r2SCAN run on Al (Fm-3m, #225), Ti-S complex (substitutional Ti and off-center substitutional S on two Al sites), supercell of 108 sites, pair distance 2.47 Å, ideal sites 2.82 Å apart, 2 shared host neighbours, S with 3 neighbouring Al finished: shortest S-Al interatomic distance = 2.50 Å, displacement of S from the ideal lattice site = 0.56 Å
r2SCAN run on S substituting for Al at the (112)[1-10] symmetric tilt grain boundary in θ-CuAl2, 1.21 solute atoms per nm² (remark: may include another fault beside the boundary; a lower structure may exist) finished: d_min(S-Al) = 2.25 Å, d_min(S-Cu) = 2.45 Å, solute-induced expansion normal to the boundary (relative to the clean boundary) = 0.03 Å
r2SCAN run on substitutional S on Al sites at the Σ5 (210)[001] STGB in L1₂ Al3Sc, areal solute density 2.68 atoms/nm² (remark: the solute changed the boundary's structure) finished: d_min(S-Al) = 2.27 Å, d_min(S-Sc) = 2.72 Å, sulfur solute charge by Bader partitioning = -1.79 e, solute-induced expansion normal to the boundary (relative to the clean boundary) = 0.04 Å